Calculated properties

## monoclinic Al4C2SeS (No. 7)
evGW0 from r2SCAN results
Eg^dir (evGW₀): 3.96 eV